[DFT (r2SCAN)] In5GaPAs5 (P3m1, No. 156): formation enthalpy = -0.37 eV/atom
[DFT (r2SCAN)] HfZr2TiO8 (P-4m2, No. 115): average volume per atom = 10.9 A^3/atom